Calculated properties

formula & space group & theory & remark & result \\
\hline
MgHf$_3$Ir$_4$ & R$\bar{3}$m, #166 & DFT-r2SCAN & elastically unstable & ρ 16.3 g/cc \\
K4ZnO3 & P-1 & DFT-r2SCAN & - & calculated E$_{gap}$ 2.26 eV \\
UPuO$_4$ & R$\bar{3}$m, #166 & r²SCAN+U shifted to the HSE06 gap & - & index of refraction at 589 nm for light polarized perpendicular to the c-axis 2.41; refractive index along the c axis at 589 nm 0.91 \\
BaNiCo$_3$O$_8$ & R$\bar{3}$m, #166 & r²SCAN+U & - & Pugh ratio (K/G) 1.72; longitudinal sound velocity v$_L$ 5.28 km s⁻¹; transverse sound velocity 3.02 km s⁻¹; Debye-averaged speed of sound 3.36 km s⁻¹; Debye temperature 419 K; glass limit of κ$_{lat}$ 1.1 W/m-K \\